DFT results

compound  space group  case  functional  result
AgZnGaTe3  I-42d  temperature: 300  r2SCAN+rVV10  lattice thermal conductivity κ_L in the c direction at 300 K from the phonon BTE with the r2SCAN functional 1.98 W/(m·K)
MnMoTeO6  P2_12_12  -  r2SCAN+U+rVV10, with HSE06's ε∞  max. Gamma-point phonon frequency (incl. LO/TO splitting) 980 cm⁻¹; maximum refractive index n over all polarization directions 2.17
InSbTe2  R-3m  (21-34) surface  r2SCAN+rVV10  γ_surf 0.40 J/m²
Cs2MgSnTe4  I-42m  -  r2SCAN+rVV10  volume 38.7 Å3/atom